With transition-state theory on r²SCAN+rVV10, we obtain for the reaction O-H* + Si(NCO)4 → O-Si(NCO)3* + HNCO on methylated a-SiO2 representing SiOCH, with surface densities of 2.8 nm⁻² for Si-CH3 and 1.4 nm⁻² for OH (at a gas pressure of 10 Pa, in a 1.45 nm² simulation cell) (remark: this method missed its lab check on sticking probabilities; one patch of a glass that a learned potential made; the slab may have a lower form) a log10(net TOF / s⁻¹) at 150 °C, without competing reactions of -9.0, a log10(net TOF / s⁻¹) at 250 °C, without competing reactions of -7.8, a log10(net TOF / s⁻¹) at 350 °C, without competing reactions of -7.0 and a log10(net TOF / s⁻¹) at 450 °C, without competing reactions of -6.4.